Calculated properties

At the r²SCAN + SOC level, Ta2VCo9 in P4/mmm, No. 123 shows a MCA constant of -0.44 MJ/m³ and a magnetic anisotropy ΔE of -0.038 meV per magnetic atom. According to r²SCAN with HSE06 band edges, a Sb_Ta center in B-Ta2O5 in C2/c, No. 15 (in the growth that favours it most) has an E_f(q = +2, E_F = E_VBM) of -0.68 eV, an E_f(q = +1, E_F = E_VBM) of -0.84 eV and an E_f(q = 0, E_F = E_VBM) of -0.02 eV.